Calculated properties

Q: What does r2SCAN ΔSCF on r2SCAN+rVV10 geometries give for a C atom (in C7H20NSi, which has no bond to the surface; bonded to 2 H, N and C; one of 2 alike) of reacted SiMe3(NEt2) (turned into C7H20NSi (with H from the slab, with no bond to the surface)) on amorphous SiO2 with 4.1 OH per nm² (coverage 0.69 per nm²) (remark: its lab check passed, but had no case like this; one small patch, and a learned potential made the glass; the surface is metastable, as it has a lower form; other products may be lower)?
A: The C 1s core-level binding energy (CLBE, from the surface's pre-adsorption vacuum level, aligned to one measured peak) is 292.08 eV.